With LDA, we obtain for PdMnTe₂ (P3̄m1, No. 164) a density of states within about 0.2 eV of the Fermi level of 0.656 states/eV per atom, a spin polarisation near the Fermi level of -6.91 % and a largest spin moment on one atom of 3.287 μB.
Calculations on the (110) face of body-centered tetragonal elemental tin (I4/mmm, No. 139) (5.0 Å film) with PBEsol yield a density of states within about 0.2 eV of the Fermi level of 0.436 states/eV per atom.
With PBEsol, we obtain for the (11-20) surface of rhombohedral Bi (R-3m) (11.3 Å film) (remark: doubtful) a density of states within about 0.2 eV of the Fermi level of 0.131 states/eV per atom.
With PBEsol, we obtain for the (001) face of FeCo (Imma, No. 74) (7.9 Å film) a density of states within about 0.2 eV of the Fermi level of 0.797 states/eV per atom, a spin polarisation near the Fermi level of -60.74 % and a largest spin moment on one atom of 2.819 μB.
With PBE+D3(BJ), we obtain for an atomically thin sheet of WNbS₄ (Cm, No. 8) (2 layers) a density of states within about 0.2 eV of the Fermi level of 0.476 states/eV per atom.
With PBEsol, we obtain for the (11-20) surface of Ba2Ag2CS (P-6m2) (8.5 Å film) a density of states within about 0.2 eV of the Fermi level of 0.564 states/eV per atom.
With LDA, we obtain for the (010) face of Al₂Mo (Cmmm, No. 65) (12.1 Å film) a density of states within about 0.2 eV of the Fermi level of 0.956 states/eV per atom.
With PBE, we obtain for the (101̄0) face of tungsten mononitride (P6₃/mmc, No. 194) (9.8 Å film) a density of states within about 0.2 eV of the Fermi level of 0.296 states/eV per atom.
Calculations on the (110) face of titanium(III) nitride (5.9 Å film) with PBEsol yield a density of states within about 0.2 eV of the Fermi level of 0.517 states/eV per atom.
With r2SCAN+D3(BJ), we obtain for an atomically thin sheet of yttrium monochloride (R3̄m, No. 166) (1 layer) a density of states within about 0.2 eV of the Fermi level of 1.798 states/eV per atom.
Calculations on the (100) face of MoSi2-type PdZr₂ (8.3 Å film) with r2SCAN yield a density of states within about 0.2 eV of the Fermi level of 0.898 states/eV per atom.
Calculations on the (110) face of CsCl-type RhMg (Pm3̄m, No. 221) (10.9 Å film) with PBE yield a density of states within about 0.2 eV of the Fermi level of 0.827 states/eV per atom.
With PBE, we obtain for the (010) face of WTa (Cmmm, No. 65) (6.9 Å film) a density of states within about 0.2 eV of the Fermi level of 0.955 states/eV per atom.
Calculations on a (10-10) film of ZrN (about 8 Å thick, with As for the outermost N) with PBEsol yield a density of states within about 0.2 eV of the Fermi level of 0.490 states/eV per atom.
With PBEsol, we obtain for an atomically thin sheet of GeSSe (P2/m, No. 10) (3 layers) (remark: doubtful) a density of states within about 0.2 eV of the Fermi level of 0.146 states/eV per atom.
Calculations on the (112̄0) face of MoHfCN (P3m1, No. 156) (8.9 Å film) with PBEsol yield a density of states within about 0.2 eV of the Fermi level of 0.585 states/eV per atom.
Calculations on hexagonal tantalum disilicide with PBEsol yield a density of states within about 0.2 eV of the Fermi level of 0.339 states/eV per atom.
Calculations on a (001) thin film of thorium nitride (about 13 Å thick, with La for the outermost Th) with PBEsol yield a density of states within about 0.2 eV of the Fermi level of 0.319 states/eV per atom.
Calculations on the (110) face of Heusler Ni₂MnSb (Fm3̄m, No. 225) (6.3 Å film) with PBEsol yield a density of states within about 0.2 eV of the Fermi level of 0.711 states/eV per atom, a spin polarisation near the Fermi level of -15.39 % and a largest spin moment on one atom of 3.775 μB.
Calculations on the (111) surface of L12 La3In (Pm-3m) (14.7 Å film) with PBEsol yield a density of states within about 0.2 eV of the Fermi level of 1.296 states/eV per atom.
Calculations on a (001) thin film of elemental ruthenium (about 10 Å thick, with Co for the outermost Ru) with PBEsol yield a density of states within about 0.2 eV of the Fermi level of 1.705 states/eV per atom, a spin polarisation near the Fermi level of -20.64 % and a largest spin moment on one atom of 1.442 μB.
Calculations on AuGa (Pnma) with optB88-vdW yield a density of states within about 0.2 eV of the Fermi level of 0.286 states/eV per atom.
With PBE, we obtain for the (100) face of TiZrN (Pmn2₁, No. 31) (7.8 Å film) a density of states within about 0.2 eV of the Fermi level of 0.809 states/eV per atom.
Calculations on a (11-20) film of ThHg2 (about 7 Å thick, with Zn for the outermost Hg) with r2SCAN+SOC yield a density of states within about 0.2 eV of the Fermi level of 0.961 states/eV per atom.
Calculations on an atomically thin sheet of ordered Ti₀.₅Zr₀.₅Te₂ (P2/m, No. 10) (2 layers) with RPBE (remark: doubtful: the k-mesh, or the interpolation on it, may be too coarse) yield a density of states within about 0.2 eV of the Fermi level of 0.306 states/eV per atom.
Calculations on the (110) face of CoHfSi (F4̄3m, No. 216) (4.0 Å film) with PBEsol yield a density of states within about 0.2 eV of the Fermi level of 0.866 states/eV per atom and a largest spin moment on one atom of 0.000 μB.
With PBE, we obtain for the (101̄0) face of thallium monoselenide (P6₃/mmc, No. 194) (13.5 Å film) a density of states within about 0.2 eV of the Fermi level of 0.402 states/eV per atom.
Calculations on the (001) face of copper (14.3 Å film) with PBEsol yield a density of states within about 0.2 eV of the Fermi level of 0.319 states/eV per atom.
Calculations on a (101̄0) thin film of zinc monoxide (about 8 Å thick, with Te for the outermost O) with PBEsol+D3 yield a density of states within about 0.2 eV of the Fermi level of 0.163 states/eV per atom.
Calculations on CoMn (Pm3̄m, No. 221) with r2SCAN yield a density of states within about 0.2 eV of the Fermi level of 0.745 states/eV per atom, a mean Fermi velocity of 3.485 10⁵ m/s, a spin polarisation near the Fermi level of 84.89 % and a largest spin moment on one atom of 3.030 μB.
With PBE, we obtain for TaNbS4 (Cm) a density of states within about 0.2 eV of the Fermi level of 0.745 states/eV per atom.
With PBEsol, we obtain for ordered W₀.₆Mo₀.₄ (C2/m, No. 12) a density of states within about 0.2 eV of the Fermi level of 0.519 states/eV per atom.